Computed values

formula & space group & functional & nearest neighbours (Ti–Fe) [Å] & nearest neighbours (Fe–Al) [Å] \\
\hline
tetragonal AlFe$_5$Ti$_4$ & P4/mmm, #123 & r²SCAN & 2.48 & 2.52 \\